Simulation summary

(10-11)-oriented trigonal Ca-Mg-Y compound Ca3Mg4Y2 surface (space group P-3m1), 12.9 Å film by HSE => density of states within about 0.2 eV of the Fermi level 0.777 states/eV per atom
(100)-oriented tetragonal calcium manganese iron germanide CaMnFeGe2 surface (space group I-4m2), 3.9 Å film by DFT-LDA => density of states within about 0.2 eV of the Fermi level 0.622 states/eV per atom, spin polarisation near the Fermi level 13.45 %, largest spin moment on one atom 3.490 μB
MgVGe (space group P4/nmm) by OFR2 => density of states within about 0.2 eV of the Fermi level 0.540 states/eV per atom
(0001)-oriented trigonal Co-Ni-Cu compound CoNi3Cu2 surface (space group P-3m1), 12.2 Å film by r²SCAN => density of states within about 0.2 eV of the Fermi level 0.994 states/eV per atom, spin polarisation near the Fermi level -60.71 %, largest spin moment on one atom 2.146 μB